Formula & System & Functional & Remark & Initial-state contribution to the O 1s binding energy shift from the average over O atoms in the defect-free film [eV] & Initial-state O 1s core-level binding energy shift relative to the same atom in the defect-free structure [eV] \\
\hline
amorphous InGaZnO4 with a low mass density of 5.24 g cm⁻³ & O atom (bonded to 2 In and 1 Zn; 3.21 Å from the defect) at interstitial H (charge -1; as H on metal; nearest metals Ga at 1.6 Å, Zn at 3.1 Å, Zn at 3.2 Å, Ga at 3.2 Å and Zn at 3.3 Å) & DFT (r2SCAN) & not checked against measurements; a learned potential made the glass; usually not the lowest form at this charge; without the cell's charged background, about 0.2 eV higher per unit of positive charge; with the core hole its sign may differ & -0.54 & -0.07 \\